{"compound": "ordered Al0.6Ga0.4As", "space_group": "R3m", "method": "DFT-PBEsol", "remark": "without LO-TO splitting", "top zone-centre optical mode [cm^-1]": 378}
{"compound": "HfPd6Zn", "space_group": "P4/mmm", "system": "+1.5% biaxial strain in the (001) plane", "method": "SevenNet-0 (machine-learned potential)", "remark": "without LO-TO splitting", "top zone-centre optical mode [cm^-1]": 170}
{"compound": "Sr4SnPbO8", "space_group": "C2/m", "system": "on the lattice of Sr4TiSnO8", "method": "DFT-PBEsol", "remark": "without LO-TO splitting", "top zone-centre optical mode [cm^-1]": 828}
{"compound": "Ta2TiW2", "space_group": "I4mm", "method": "DFT-PBEsol", "remark": "without LO-TO splitting", "top zone-centre optical mode [cm^-1]": 249}